DFT results

Crystal; Case; Theory; Remark; Lower limit of log10 of the uptake rate on Mo(110) over that on methylated SiO2 (250 °C); Lower limit of log10 of the uptake rate on Mo(110) over that on methylated SiO2 (400 °C); Lower limit of log10 of the uptake rate on Mo(110) over that on methylated SiO2 (550 °C); Upper limit of log10 of the uptake rate on Mo(110) over that on methylated SiO2 (250 °C); Upper limit of log10 of the uptake rate on Mo(110) over that on methylated SiO2 (400 °C); Upper limit of log10 of the uptake rate on Mo(110) over that on methylated SiO2 (550 °C)
bare Mo(110) versus amorphous SiO2 with 4.1 Si-CH3 per nm²; "initial uptake of MoCl5 after the inhibitor aniline (100 Pa; a layer with a one-molecule gap in each cell wherever it stays), precursor at 10 Pa"; transition-state theory on rev-vdW-DF2//r2SCAN+rVV10 (no better than guessing on published processes); "this method missed its lab check on sticking probabilities; first steps on ideal surfaces, not a film's selectivity; one patch of a glass that a learned potential made; the limits are for a further step that takes 1 s or no time; the slab may have a lower form; this approach missed its lab check on selectivity; uptake on Mo(110) may be too high; uptake on methylated SiO2 is rough"; 18.9; 15.8; 13.8; 22.2; 18.4; 16.0